DFT results

amorphous multicomponent oxide with In, Ga and Zn cations in a mole ratio of 4:1:1, O atom (of a hydroxyl; neighbours In at 2.20 Å (which has 6 O), Zn at 2.23 Å (4 O), In at 2.33 Å (6 O); H at 0.974 Å; 0.97 Å from the defect) at interstitial H (charge +1; as a hydroxyl; nearest metals In at 2.6 Å, Zn at 2.6 Å, In at 2.7 Å, In at 2.8 Å and Ga at 3.2 Å) / HSE06 on r2SCAN geometries (remark: such values missed their lab check; a learned potential made the glass) / ¹⁷O quadrupole coupling C_Q (eQV_zz/h) -5.84 MHz / quadrupolar asymmetry parameter ηQ 0.18
F_O defect in amorphous InGaZnO₄, O site originally coordinated by Ga (1.83 Å) and three In (2.11, 2.18 and 2.27 Å) / DD-PBE0 (remark: a learned potential made the glass; not checked against measurements; one site in one model; includes a lasting rearrangement of the glass) / (+/-) transition level below the conduction band -0.46 eV
m-ZrO₂(111) surface (P21/c phase), with water at a chemical potential of -1.0 eV from a free molecule's energy at 0 K, lowest termination found / r2SCAN+rVV10 (remark: not checked against measurements) / water coverage 6.1 H2O per nm²
diamond cubic Si, S(Si)–B(Si) pair, charge 0, spin 1/2, about C3v symmetry, nucleus: Si with 4 Si at 2.35 to 2.36 Å, 5.58 Å from the atom with the most spin, mean of 3 alike / r2SCAN on HSE06 geometries (remark: probably depends on the cell's size) / ∫(ρ↑ − ρ↓) dV over the atom's Voronoi cell 0.013 electrons
sphalerite-type Al₀.₆₇Sc₀.₃₃N with 8.33% Mg occupancy of the cation sites and 8.33% O occupancy of the anion sites, zero stress, one Al₂₈Sc₁₆Mg₄N₄₄O₄ special quasirandom structure (SQS) / r2SCAN+rVV10 / mean net Bader charge of Al 2.48 e / mean net Bader charge of Sc 1.87 e / mean net Bader charge of Mg 1.70 e / mean net Bader charge of N -2.27 e / mean net Bader charge of O -1.63 e
the reaction cyclo[C(CC)CCC(CH)CHCH]* + O* → cyclo[C(C)CCC(CC)CHCH]* + OH* on Ru(10-15) / harmonic transition-state theory on rev-vdW-DF2 (remark: this method missed its lab check on barriers) / log10 of the forward rate constant in s⁻¹ at 200 °C, per site at unit coverages -4.2 / log10 of the forward rate constant in s⁻¹ at 300 °C, per site at unit coverages -1.1 / log10 of the forward rate constant in s⁻¹ at 400 °C, per site at unit coverages 1.1 / log10(k_rev/s⁻¹) at 300 °C, per site at unit coverages 3.3
single gas-phase pair of neutral Be and V atoms, energies in the center-of-mass system, collision at zero impact parameter, lowest state found / scalar-relativistic CCSD(T) (remark: not checked against measurements) / r_min at 3000 eV 0.1658 angstrom
Si dangling bond (backed by two Si and one O) near the interface of SiO2 on Si(001) (model 3), 0.7 Å into the Si from interface 2, total charge 0, reaction: Si-H → H in one of that atom's back bonds / r2SCAN meta-GGA (remark: one path at one site in one model; only H's modes are counted, with one too many at the saddle; the same calculation in HSE06 missed its lab check) / vibrational zero-point term in the forward activation barrier for ¹H -0.046 eV / ZPE correction to the forward barrier (D) -0.033 eV / ΔZPE‡_rev (H) -0.013 eV / zero-point shift of the backward barrier, ²H -0.009 eV / ΔZPE of reaction for H -0.033 eV / difference in zero-point energy between products and reactants, with deuterium -0.024 eV
β-Si₃N₄, V(N), 3-coordinate N site, mean N–Si bond length 1.73 Å, spin-only moments 0 μB (charge +1) and 1 μB (charge 0) / r2SCAN meta-GGA (remark: such energies were too low in their lab check) / vertical photoluminescence energy for electron capture at charge +1 1.68 eV / optical ionization energy (vertical) for electron detrapping from charge 0 3.75 eV / vertical PL energy, valence band hole captured by the defect at q = 0 1.23 eV / vertical photoionisation energy for hole release from charge state +1 3.31 eV
bare bixbyite Y₂O₃(111) surface, reaction Y(HCOO)* + HCOOH(g) → Y(HCOO)2* + H* (on O) at a top Y atom (originally bonded to 5 O), in-plane supercell area: 1.94 nm2 / rev-vdW-DF2//r2SCAN+rVV10 (remark: not checked against measurements; a state may be metastable) / ΔE of ligand uptake -2.05 eV
Σ25 (430)[001] symmetric tilt grain boundary in fcc Cu / r2SCAN + Landauer transport (remark: this method missed its lab check) / AR 0.0798 fΩ m² / average probability of electron reflection 8.52 % / area-normalised Landauer conductance, G/A 1.069 ×10¹⁵ S/m²
Ni₂Si growth by thermal ALD from successive pulses of Ni(CH₂CHCH₂)₂, SiCl₄ and H₂ on a δ-Ni₂Si(100) substrate with Ni termination (cell axes b < a < c), doses: 10 Pa for 2 s then 100 Pa for 10 s then 100 Pa for 10 s, with 5 s purges / a mean-field microkinetic model on optB88-vdW//rev-vdW-DF2 (worse than guessing on published processes) (remark: this model missed its lab check; growth from the precursor alone may be false; the precursor already loosens a ligand as it lands; the model has no sink for the precursor's carbon, so any that stays limits growth; self-limited growth, off the film's composition; growth that counts as self-limited may still rise with the dose) / net Ni GPC at 200 °C 5.9 atoms/nm² / net Si GPC at 200 °C 0.64 atoms/nm²
cubic Al1 P1 [F4̄3m], Si substituting for Al at an intrinsic stacking fault (ISF) on (111), charge state +1 / r2SCAN (VASP) (remark: not checked against measurements; uncertain by about 0.005 eV from the potential step across the fault) / dopant segregation energy at the site closest to the fault plane, taken from the side of the polar fault with the lower dopant energy, negative values meaning segregation is favored 0.056 eV / dopant segregation energy at the most favorable site near the fault, taken from the side of the polar fault with the lower dopant energy, negative values meaning segregation is favored 0.010 eV
OH-terminated amorphous Al₂O₃ (7.2 OH nm⁻²), C6H6 adsorbed, in-plane cell area 1.11 nm², pressure of the gas 10 Pa / transition-state theory on ωB97M-V//r2SCAN+rVV10 (remark: not checked against measurements; includes a surface proton's move; one patch of a glass that a learned potential made; the slab has a lower form) / base-10 logarithm of the equilibrium fractional coverage of the intact adsorbate at 250 °C, without reactions -5.0
gas-phase reaction WF6 → WF5 + F / ωB97M(2)//PBE0-D3(BJ) / ΔH_298K of reaction 490.4 kJ mol⁻¹
free-standing GeO₂ in the rutile structure (P42/mnm, (101) slab, thickness = 6 cation layers), 2×1 supercell, 1 H₂O adsorbed on each surface per 46 Å² cell / r2SCAN+rVV10 (remark: not checked against measurements; sensitive to the arrangement of H) / absolute electrostatic potential energy difference between the vacuum regions on either side of the slab 0.00 eV / IE shift vs. bare film (from bulk Ev, avg. of both faces) 0.11 eV